Calculated properties

Compound & Theory & Density of states within about 0.4 eV of the Fermi level [states/eV per atom] & Shear modulus (Hill average) [GPa] & Young's modulus (Hill average) [GPa] & Elastic constant C11 [GPa] & Elastic constant C12 [GPa] & Elastic constant C44 [GPa] \\
\hline
L12 Pb$_3$La & PBE+D3(BJ) & 0.578 & 25.57 & 66.21 & 76.91 & 42.25 & 33.18 \\